{"compound": "bare TiN(100) vs. a-SiO2, σ(OH) = 4.1 nm⁻²", "system": "initial uptake of WF6 after the inhibitor (dimethylamino)trimethylsilane (100 Pa; a full layer wherever it stays), under 10 Pa of precursor", "method": "transition-state theory on r2SCAN+rVV10 (no better than guessing on published processes)", "remark": "this method missed its lab check on sticking probabilities; first steps on ideal surfaces, not a film's selectivity; one patch of a glass that a learned potential made; the limits are for a further step that takes 1 s or no time; the slab has a lower form; this approach missed its lab check on selectivity", "lower-bound log₁₀ uptake-rate ratio, TiN(100)/SiO2, at 250 °C": 9.7, "upper limit of log10 of the uptake rate on TiN(100) over that on SiO2 at 250 °C": 16.7}